DFT results

amorphous InGaZnO<sub>4</sub> with a low mass density of 5.53 g cm⁻³, O atom (bonded to 1 In, 1 Ga and 2 Zn; 2.72 Å from the defect) at an O vacancy holding two H (charge 0; as two H on metals; the missing O was bonded to 4 In; nearest metals In at 2.1 Å, In at 2.3 Å, In at 2.3 Å, In at 2.5 Å and Zn at 3.5 Å)
functional: LAK on r²SCAN geometries
remark: such values missed their lab check; a learned potential made the glass; the structure isn't a minimum in HSE06
electric quadrupole coupling constant C_Q of the O-17 nucleus: 3.25 MHz